## amorphous InGaZnO₄, O atom (bonded to 2 In, 1 Ga and 1 Zn; 3.54 Å from the defect) at an O vacancy holding one H (charge -1; as H on metal; the missing O was bonded to 2 In and 1 Zn; nearest metals In at 2.0 Å, In at 2.1 Å, Zn at 2.4 Å, Ga at 2.8 Å and Ga at 2.9 Å)
LAK on r2SCAN geometries results
remark: such values missed their lab check; a learned potential made the glass; metals trap two of the electrons, and in HSE06 such forms are almost never as stable as charge +1
¹⁷O quadrupolar coupling constant C_Q: -2.77 MHz